Q: What does r2SCAN+D3(BJ) give for NbWMoS₆ (Cm)?
A: The W–neighbour distance averaged over the 6 closest atoms is 2.405 Å and the Nb–neighbour distance averaged over the 6 closest atoms is 2.452 Å.

Task: estimate the r²SCAN result for Ru₃WO₈ (Immm).
Answer: W–neighbour distance averaged over the 6 closest atoms 1.931 Å

Task: estimate the r²SCAN result for RuW3O8 (Immm).
Answer: W–neighbour distance averaged over the 6 closest atoms 2.000 Å